{"formula": "amorphous InGaZnO4", "case": "O atom (bonded to 2 In and 2 Zn; 2.07 Å from the defect) at interstitial H (charge -1; as a hydroxyl; nearest metals Ga at 2.4 Å, Ga at 2.6 Å, Zn at 2.9 Å, In at 2.9 Å and Zn at 3.0 Å)", "xc": "LAK on r2SCAN geometries", "remark": "such values missed their lab check; a learned potential made the glass; it may ionize in a larger cell; metals trap two of the electrons, and in HSE06 such forms are almost never as stable as charge +1; includes a lasting rearrangement of the glass", "oxygen-17 quadrupolar coupling C_Q [MHz]": 2.04}
{"formula": "OH-terminated α-quartz SiO2(0001) (geminal silanols, 9.7 OH/nm²)", "case": "etch step (*O)SiF3 + HCl(g) + H2O(g) → *OH + H2O(g) + SiClF3(g) (HCl breaking the last Si-O back bond, with H2O as the proton's relay; once the site has reacted with 1 HF), 1.44 nm² supercell", "xc": "transition-state theory on r2SCAN+rVV10", "remark": "this method missed its lab check on barriers; a proton is already shared or passed in the adsorbed state; the products lie above the transition state", "log₁₀ of the surface reaction rate constant k (s⁻¹) from the adsorbed state at 25 °C": -11.6, "log₁₀ of the surface reaction rate constant k (s⁻¹) from the adsorbed state at 250 °C": -1.8, "log₁₀ of the surface reaction rate constant k (s⁻¹) from the adsorbed state at 600 °C": 3.4}